DFT results

nickel monoaluminide [Pm-3m], Os diffusing by the vacancy mechanism, Os on an Al site next to an Al vacancy, the lowest-energy complex having Os shifted to Ni's site, μ limits set by elemental references or spontaneous vacancies, other phases excluded by optB86b-vdW on r2SCAN geometries (remark: the same calculation in r2SCAN missed its lab check; a lower, disordered structure isn't counted; an upper bound; diffusion in real samples may be far faster) -> activation energy of diffusion with equilibrium vacancies, Ni-rich 2.45 eV, activation energy of diffusion with equilibrium vacancies, Al-rich 3.51 eV
Mo3Si [Pm-3n], Be migration by the vacancy mechanism, on Mo's site, paired with a vacancy of Mo, rich limits set by the pure elements or spontaneous vacancies, ignoring other compounds by RPBE on r2SCAN geometries (remark: the same calculation in r2SCAN missed its lab check; an upper bound; diffusion in real samples may be far faster) -> activation energy of diffusion with equilibrium vacancies, Mo-rich 3.30 eV, activation energy of diffusion with equilibrium vacancies, Si-rich 2.89 eV
purple plague [Fm-3m], Ca diffusing by the vacancy mechanism, substitutional on the Al site, paired with an Al vacancy, chemical potentials limited by the elemental phases or spontaneous vacancy formation, competing compounds neglected by optB86b-vdW on r2SCAN geometries (remark: the same calculation in r2SCAN missed its lab check; may not be converged with the cell's size; diffusion in real samples may be far faster) -> activation energy of diffusion with equilibrium vacancies, Au-rich 1.53 eV, activation energy of diffusion with equilibrium vacancies, Al-rich 2.19 eV
Ti2AlN [P63/mmc], Pd diffusing by the vacancy mechanism, on the Al sublattice, in a pair with one Al vacancy by RPBE on r2SCAN geometries (remark: the same calculation in r2SCAN missed its lab check; diffusion in real samples may be far faster) -> E_a for diffusion, equilibrium c_v, vs. bulk Al 3.74 eV
ScAl [Pm-3m], Mn diffusing by the vacancy mechanism, substitutional on the Sc site, paired with a Sc vacancy, chemical potentials limited by the elemental phases or spontaneous vacancy formation, competing compounds neglected by RPBE on r2SCAN geometries (remark: the same calculation in r2SCAN missed its lab check; the whole cell distorts, so it may depend on the cell's size; an upper bound; diffusion in real samples may be far faster) -> activation energy of diffusion with equilibrium vacancies, Sc-rich 2.37 eV, activation energy of diffusion with equilibrium vacancies, Al-rich 1.50 eV
rhodium aluminide [Pm-3m], La diffusing by the vacancy mechanism, substitutional on the Al site, paired with an Al vacancy, chemical potentials limited by the elemental phases or spontaneous vacancy formation, competing compounds neglected by PBEsol on r2SCAN geometries (remark: the same calculation in r2SCAN missed its lab check; an upper bound; diffusion in real samples may be far faster) -> activation energy of diffusion with equilibrium vacancies, Rh-rich 1.70 eV, activation energy of diffusion with equilibrium vacancies, Al-rich 3.63 eV
PtAl2 [Fm-3m], Ta migration by the vacancy mechanism, on Al's site, paired with a vacancy of Al, rich limits set by the pure elements or spontaneous vacancies, ignoring other compounds by optB86b-vdW on r2SCAN geometries (remark: the same calculation in r2SCAN missed its lab check; diffusion in real samples may be far faster) -> activation energy of diffusion with equilibrium vacancies, Pt-rich 2.22 eV, activation energy of diffusion with equilibrium vacancies, Al-rich 3.54 eV
Ti2AlC [P63/mmc], Fe diffusing by the vacancy mechanism, on the Al sublattice, in a pair with one Al vacancy by PBEsol on r2SCAN geometries (remark: the same calculation in r2SCAN missed its lab check; diffusion in real samples may be far faster) -> E_a for diffusion, equilibrium c_v, vs. bulk Al 3.75 eV
niobium nitride [P-6m2], Sb diffusing by the vacancy mechanism, substitutional on the Nb site, paired with a Nb vacancy, chemical potentials limited by the elemental phases or spontaneous vacancy formation, competing compounds neglected by RPBE on r2SCAN geometries (remark: the same calculation in r2SCAN missed its lab check; diffusion in real samples may be far faster) -> activation energy of diffusion with equilibrium vacancies, Nb-rich 5.64 eV, activation energy of diffusion with equilibrium vacancies, N-rich 3.73 eV
Ta2N [P-31m], Cd migration by the vacancy mechanism, on Ta's site, paired with a vacancy of Ta, rich limits set by the pure elements or spontaneous vacancies, ignoring other compounds by optB86b-vdW on r2SCAN geometries (remark: the same calculation in r2SCAN missed its lab check; diffusion in real samples may be far faster) -> activation energy of diffusion with equilibrium vacancies, Ta-rich 6.08 eV, activation energy of diffusion with equilibrium vacancies, N-rich 4.53 eV
Ru2Al3 [I4/mmm], Pt diffusing by the vacancy mechanism, Pt on an Al site next to an Al vacancy, the lowest-energy complex having Pt shifted to Ru's site, μ limits set by elemental references or spontaneous vacancies, other phases excluded by DFT (r2SCAN) (remark: this method missed its lab check; an upper bound; diffusion in real samples may be far faster) -> activation energy of diffusion with equilibrium vacancies, Ru-rich 2.76 eV, activation energy of diffusion with equilibrium vacancies, Al-rich 4.04 eV
rhenium [P63/mmc], Zr diffusing by the vacancy mechanism, on the Re sublattice, in a pair with one Re vacancy by optB86b-vdW on r2SCAN geometries (remark: the same calculation in r2SCAN missed its lab check on differences between solutes) -> activation energy of diffusion with equilibrium vacancies 4.45 eV, activation energy of diffusion at a fixed vacancy concentration 1.12 eV